Calculated properties

Q: What does HSE06 on r2SCAN geometries give for an O atom (neighbours Zn at 2.00 Å (which has 4 O), In at 2.11 Å (5 O), Zn at 2.15 Å (4 O), In at 2.22 Å (5 O); 3.76 Å from the defect) at an O vacancy holding one H (charge -1; as H on metal; the missing O was bonded to 2 In and 2 Zn; nearest metals In at 1.6 Å, In at 2.0 Å, Zn at 2.1 Å, Zn at 3.2 Å and Zn at 3.5 Å) in amorphous 5:1:3 indium-gallium-zinc oxide (remark: such values missed their lab check; a learned potential made the glass; metals trap two of the electrons, and in HSE06 such forms are almost never as stable as charge +1)?
A: The ¹⁷O QCC (C_Q) is 2.88 MHz and the EFG asymmetry parameter η is 0.88.

Task: estimate the r2SCAN meta-GGA result for a self-supporting film (orientation (111), thickness 0.87 nm) of orthorhombic TiSi2 (space group Fddd, orthorhombic) (with a the shortest axis and c the longest, 14 atomic layers, both faces Si-terminated and cut 0.28 Å above the next Si layer, with 4.4 N atoms/nm² adsorbed in an ordered layer on the top face, 300 K, current along [10-1]) (remark: not checked against measurements; for the clean film: partly reconstructed from the ideal cut).
Answer: ballistic conductance normalized to the clean-film value in the same crystallographic direction 0.874

Q: What does r2SCAN meta-GGA give for a Ga atom (bonded to 4 O; 3.55 Å from the defect) at an O vacancy (charge 0; the missing O was bonded to 3 Ga; nearest metals Ga at 1.4 Å, Ga at 1.7 Å, Ga at 2.3 Å, Ga at 3.3 Å and Ga at 3.4 Å) in Ga2O3 (amorphous) (remark: such values missed their lab check; a learned potential made the glass; includes a lasting rearrangement of the glass)?
A: The C_Q(⁷¹Ga) is -17.1 MHz and the EFG asymmetry parameter η is 0.74.

Task: estimate the HSE06 hybrid DFT result for the complex formed by a substitutional tellurium impurity and carbon at an interstitial site in diamond cubic Si (net spin 1 μB at charge +1 and 0 μB at charge 0) (remark: such barriers missed their lab check, and real ones can be far lower).
Answer: electron capture barrier Eb (classical, CCD, initial charge state q = +1) 1.15 eV, Marcus barrier height for electron trapping at the defect with charge +1 0.50 eV and Marcus-theory energy barrier to hole capture, initial charge 0 0.61 eV

Q: What does HSE06 ΔSCF on r2SCAN+rVV10 geometries give for a C atom (in C3H6O2; bonded to 2 H and 2 C) of reacted EtCOOH (turned into C4H9O2 (with CH3 from the slab, on Si)) on OSiMe3- and OH-terminated amorphous SiO2 (2.1 and 2.1 per nm², respectively) (coverage 0.69 per nm²) (remark: not checked against measurements; one small patch, and a learned potential made the glass; the surface is metastable, as it has a lower form; other products may be lower)?
A: The core-level C 1s binding-energy shift (relative to C bonded to 2 H and 2 C in gaseous EtCOOH) is -1.86 eV.

Q: What does PBEsol on r2SCAN geometries give for an extra Zn atom in amorphous TiB2 (relaxed from the largest voids, mean over sites) (remark: the same calculation in r2SCAN missed its lab check; a learned potential made the glass; the glass settled further at some sites; single hops understate the barrier to diffusion)?
A: The migration barrier of the lowest-energy single hop, relative to its starting site is 1.90 eV.

Q: What does r2SCAN meta-GGA give for Sn substituting for Ga, with F added, near the a-HfO2/a-InGaZnO4 interface (2.9 Å into the amorphous InGaZnO4 from interface 1) (remark: one site in one model; its depth differs with its charge; not checked against measurements)?
A: The F dissociation energy to interstitial F 5.0 Å into a-InGaZnO4, EF at the VBM of a-InGaZnO4 is 0.58 eV, the binding energy relative to interstitial F 5.0 Å into amorphous InGaZnO4, bound positive, midgap Fermi level of amorphous InGaZnO4 is 0.58 eV and the Eb(F) referenced to F interstitial 5.0 Å inside a-InGaZnO4, bound > 0, EF = EC of a-InGaZnO4 is 0.58 eV.

Task: estimate the HSE06 on r2SCAN geometries result for an In atom (neighbours O at 2.17, 2.18, 2.20, 2.24 and 2.27 Å; H at 1.84 Å; nearest metal In at 3.22 Å; 1.84 Å from the defect) at interstitial H (charge -1; as H on metal; nearest metals In at 1.8 Å, In at 2.0 Å, Zn at 2.9 Å, Zn at 3.1 Å and In at 3.4 Å) in amorphous In-Zn-O with In:Zn = 2:1 (remark: such values missed their lab check, which had only other elements; a learned potential made the glass; usually not the lowest form at this charge).
Answer: ¹¹⁵In quadrupolar coupling constant C_Q 158 MHz and EFG asymmetry parameter η 0.74

Task: estimate the r2SCAN-D4/SMD//B3LYP-D4 with no outer waters result for the aqueous conversion of [Ge(C2H2O3)(OH)3]⁻ (trigonal bipyramidal, singlet, ligand bound by 1 alcohol O and 1 carboxyl O) to [Ge(C2H3O3)(OH)4]⁻ (trigonal bipyramidal, singlet, ligand bound by 1 carboxyl O, protonated at alcohol O) (balanced by liquid water; ligand, in any protonation state: glycolate) (remark: not checked against measurements).
Answer: Gibbs energy change under standard-state conditions at 25 °C 26.0 kJ/mol

Q: What does rev-vdW-DF2 give for NH2 adsorbed at Ru(0001) with 3.1 nm⁻² of pre-adsorbed Me-amd (1.59 nm² cell, Me-amd: N,N'-dimethylacetamidinate) (remark: this method missed its lab check on clean surfaces; the clean surface's cell may differ in width)?
A: The E_ads − E_ads(clean surface), positive if weaker is 0.33 eV.

Q: What does RPBE//rev-vdW-DF2 give for the reaction Ir(C2H4)2(acac)* → Ir(CH3C(O)CC(CH3)O)(C2H4)2* + H* on Ir(111) precovered with 5.6 NH per nm² (1.61 nm² cell, acac: acetylacetonate) (remark: the layer has a lower arrangement that the search missed; the layer rearranges into a higher form than its reference, and a lower one may exist; the search may have missed a lower arrangement of the layer)?
A: The transition-state energy referenced to the vapor-phase reactant is 3.00 eV and the change in transition-state energy from the clean surface, with both energies relative to the gas is 2.06 eV.

Task: estimate the r2SCAN meta-GGA result for a freestanding nanowire (growth direction [100], diameter 0.97 nm) of orthorhombic PdSi (space group Pnma, orthorhombic) (28 atoms per repeat, as Pd14Si14).
Answer: fraction of bulk bonds broken in the ideal cut (bond cutoff 2.93 Å) 24 % and ratio of undercoordinated to total atoms Nuc/N_tot for the ideal bulk truncation 71 %

Task: estimate the PBEsol on r2SCAN+rVV10 geometries result for a freestanding rutile-type TiO2 (P42/mnm) nanosheet with (100) faces and a thickness of 6 cation layers (2×2 cell, with 1 × (3 O replaced by 2 N) on each face per 54 Å² cell) (remark: not checked against measurements; these methods wrongly put other TiO2 phases below rutile).
Answer: energy with respect to rutile-structured (P42/mnm) bulk and isolated gas-phase NH3 and H2O at 0 K 596.0 meV per cation

Q: What does RPBE ΔSCF on r2SCAN+rVV10 geometries give for a surface Co atom (bonded to H and 9 Co, and to Al of the adsorbate; level with the adsorbate-free surface's top heavy atom) beside the adsorbed product of the step AlHMe2 → AlMe2* + H* on clean (0001) surface of cobalt (coverage 1.19 per nm²) (remark: its lab check passed, but had no case like this; the product may have lower forms; about the mean of a spin-split line)?
A: The XPS chemical shift of Co 2p3/2 from the substrate component is -0.09 eV.

Task: estimate the r2SCAN + one-dimensional multiphonon theory with HSE06 coupling result for the complex formed by a magnesium-for-gallium substitution and a nitrogen vacancy defect in hexagonal GaN (net spin 1 μB at charge +1 and 0 μB at charge 0) (remark: one charge is never the lowest (negative U); other routes probably dominate; such values missed their lab check badly, and real capture can be far faster).
Answer: direct NMP electron capture cross section, 300 K, charge state +1 9e-18 cm²

Task: estimate the r2SCAN meta-GGA result for Cd-doped layered hexagonal ZnO (25% of cation sites, layers held flat) (clamped to the wurtzite phase's (0001) plane at +2% biaxial strain, one quasi-random Zn36Cd12O48 cell) (remark: the same calculation in HSE06 missed its lab check).
Answer: calculated band gap Eg (counting any defect levels) 1.00 eV